crystal, space group, case, theory, remark, highest Γ-point phonon frequency [cm-1]
Zn2ZrO4, #55, -, GGA-PBEsol, without LO-TO splitting, 670
Mg2Sc3AlO8, #166, -, MACE-MPA-0 (machine-learned potential), without LO-TO splitting, 621
La4P3Sb, Cmmm, -, GGA-PBEsol, without LO-TO splitting, 251
NH4At, #44, -1% biaxial strain in the (001) plane, GGA-PBEsol, without LO-TO splitting, 3251
MgTaRh2, #123, -, PET-OMat-S (machine-learned potential), without LO-TO splitting, 282
Mg2GaPN4, #31, +0.8% biaxial strain in the (001) plane, r²SCAN, without LO-TO splitting, 931
TiMoNi, #107, -, GGA-PBEsol, without LO-TO splitting, 263
KBiF4, P4/mmm, -, DFT-LDA, without LO-TO splitting, 380
Ti5Al2, #12, -, GGA-PBEsol, without LO-TO splitting, 325
ordered MgScMo0.5W0.5O4, #12, -, PET-OMat-S (machine-learned potential), not the ground state; doubtful: it relaxed to a cell whose proportions differ from the given one's by over 8%; without LO-TO splitting, 584
Y2Se3, #12, -3% biaxial strain in the (001) plane, r²SCAN, without LO-TO splitting, 236
CdI2-type HfSe2, -, +3% shear strain between [1-100] and [0001], MACE-MPA-0+D3(BJ) (machine-learned potential), without LO-TO splitting, 213